amorphous SiO2 with 4.1×10¹⁴ OH/cm², reaction OH* + MeSO3H → O3SMe* + H2O (surface group's replacement), periodic surface cell, 1.45 nm²
functional: transition-state theory on ωB97M-V//r2SCAN+rVV10
remark: not checked against measurements; one patch of a glass that a learned potential made
log10 of the reaction rate per free site in s⁻¹ from the gas at 1 Torr and 200 °C: 0.7
log10 of the reaction rate per free site in s⁻¹ from the gas at 1 Torr and 300 °C: 0.4
log10 of the reaction rate per free site in s⁻¹ from the gas at 1 Torr and 400 °C: 0.1
log10 k (s⁻¹) for barrier crossing from the adsorbed state, 100 °C: -0.8
log10 k (s⁻¹) for barrier crossing from the adsorbed state, 200 °C: 1.7
log10 k (s⁻¹) for barrier crossing from the adsorbed state, 300 °C: 3.3

otherwise H-covered Si(001)-2×1 with rebonded SB steps, reaction SiH4(g) → SiH3* + H* (dissociative adsorption) at two neighbouring rebonded atoms at a step's foot (bare Ge and bare Ge), 4.73 nm² cell
functional: transition-state theory on RPBE//r2SCAN+rVV10
remark: r2SCAN+rVV10 missed its lab check on barriers
log10 of the reaction rate per free site in s⁻¹ from the gas at 1 Torr and 400 °C: 2.2
log10 of the reaction rate per free site in s⁻¹ from the gas at 1 Torr and 600 °C: 2.5
log10 of the reaction rate per free site in s⁻¹ from the gas at 1 Torr and 800 °C: 2.8
log10 of the reaction rate per free site in s⁻¹ from the gas at 1 Torr and 1000 °C: 2.9

clean Si(001)-(2×1) under +1.5% biaxial strain, reaction Si2H6(g) → Si2H5* + H* (dissociative adsorption) at the two atoms of one dimer (bare Si and bare Si), periodic surface cell, 2.44 nm²
functional: transition-state theory on rev-vdW-DF2//r2SCAN+rVV10
remark: r2SCAN+rVV10 missed its lab check on barriers
log10 of the reaction rate per free site in s⁻¹ from the gas at 1 Torr and 400 °C: 3.5
log10 of the reaction rate per free site in s⁻¹ from the gas at 1 Torr and 600 °C: 3.0
log10 of the reaction rate per free site in s⁻¹ from the gas at 1 Torr and 800 °C: 2.7
log10 of the reaction rate per free site in s⁻¹ from the gas at 1 Torr and 1000 °C: 2.6
log10 k (s⁻¹) for barrier crossing from the adsorbed state, 400 °C: 10.0
log10 k (s⁻¹) for barrier crossing from the adsorbed state, 600 °C: 10.4

Ge(001)-(2×1):Br, reaction H2(g) + Br* → H* + HBr(g) (exchange with a surface group; the two bonds swap partners) at a surface Ge atom, periodic surface cell, 2.56 nm²
functional: transition-state theory on rev-vdW-DF2//r2SCAN+rVV10
remark: not checked against measurements
log10 of the reaction rate per free site in s⁻¹ from the gas at 1 Torr and 300 °C: -11.2
log10 of the reaction rate per free site in s⁻¹ from the gas at 1 Torr and 400 °C: -9.0
log10 of the reaction rate per free site in s⁻¹ from the gas at 1 Torr and 500 °C: -7.3